Formula; Symmetry; Case; Functional; Perpendicular strain ε⊥ along the (001) normal [%]
CsInCl4; P42/nmc; -2.25% biaxial strain in the (001) plane; DFT-PBEsol; 0.951
rutile WO2; P42/mnm; +2.4% biaxial strain in the (001) plane; DFT-PBEsol; -1.242
Sn2MgO3; P4/nmm; -0.75% biaxial strain in the (001) plane; rev-vdW-DF2; 0.698
chalcopyrite CuInSe2; -; (001)-plane biaxial strain: -1%; DFT-PBEsol; 1.322
tetragonal TiCu; P4/nmm, tetragonal; (001)-plane biaxial strain: -3%; DFT (LDA); 4.125
tetragonal Ta; P4_2/mnm, tetragonal; (001)-plane biaxial strain: -0.5%; DFT-PBE; 0.500
SiZrO4; I-4m2; -1.2% biaxial strain in the (001) plane; DFT-PBE; 1.131
K2Au3; Immm; +2.4% biaxial strain in the (001) plane; DFT-r2SCAN; -1.694
MgNd; P4/mmm; +2% biaxial strain in the (001) plane; DFT-PBEsol; -2.398
tetragonal ordered Ba0.5Sr0.5TiO3; P4mm, tetragonal; (001)-plane biaxial strain: +0.8%; DFT-PBE; -1.069
tetragonal WSi2; I4/mmm, tetragonal; (001)-plane biaxial strain: -2.4%; DFT-PBEsol; 0.972
tetragonal GaAl2PAs2; I-4m2, tetragonal; (001)-plane biaxial strain: +3%; DFT-PBE; -2.897
tetragonal ordered HfSn0.5Si0.5O4; I-4m2, tetragonal; (001)-plane biaxial strain: +3%; DFT-PBE; -1.766
CuAu-I ordered In0.5Ga0.5As; -; (001)-plane biaxial strain: -0.75%; DFT-PBE; 0.723
LaYPt4Ga4; P4mm; -2% biaxial strain in the (001) plane; DFT-PBEsol; 2.618
tetragonal ordered Ta0.5Nb0.5Ru3; P4/mmm, tetragonal; (001)-plane biaxial strain: +1.6%; DFT (LDA); -1.790
GdOBr; P4/nmm; -3% biaxial strain in the (001) plane; PBE+D3(BJ); 5.608
Fe2Ni4GeSi; P4/mmm; +2% biaxial strain in the (001) plane; DFT (LDA); -2.871
tetragonal K2SnCl6; P4/mnc, tetragonal; (001)-plane biaxial strain: +3.6%; DFT-PBE; -3.053
tetragonal ordered CdS0.5Se0.5; P4/mmm, tetragonal; (001)-plane biaxial strain: +2%; DFT-PBEsol; -1.412
tetragonal ThPt2Ge2; P4/nmm, tetragonal; (001)-plane biaxial strain: -1%; DFT-r2SCAN; 1.280
rutile GeO2; P42/mnm; +1.2% biaxial strain in the (001) plane; DFT-PBEsol; -0.711
tetragonal Ba3SnS5; I4/mcm, tetragonal; (001)-plane biaxial strain: +2%; DFT-PBEsol; -1.827
tetragonal Mn2Fe2Co10NiPd; I4/mmm, tetragonal; (001)-plane biaxial strain: +2%; DFT-PBEsol; -2.424
tetragonal Ir2RhNiAl4; P4mm, tetragonal; (001)-plane biaxial strain: +2.25%; DFT-PBE; -2.682
tetragonal ordered Hf0.2Zr0.8O2; I4/m, tetragonal; (001)-plane biaxial strain: +0.75%; DFT-PBEsol; -0.283
tetragonal Sr2ZrVO6; P4/mmm, tetragonal; (001)-plane biaxial strain: +3%; DFT-PBE; -1.616
tetragonal Fe2Pt3Ni3; P4mm, tetragonal; (001)-plane biaxial strain: -0.75%; DFT-PBEsol; 0.953
Fe2Co2PtNi; P4mm; -1.2% biaxial strain in the (001) plane; DFT-PBE; 1.865
tetragonal TiNbCuAl5; P4/mmm, tetragonal; (001)-plane biaxial strain: -2%; DFT-r2SCAN; 1.107
tetragonal Li2SrNb2O7; I4/mmm, tetragonal; (001)-plane biaxial strain: -1%; DFT-PBEsol; 1.404
cristobalite-type BAsO4; -; (001)-plane biaxial strain: -3%; DFT-PBEsol; 2.572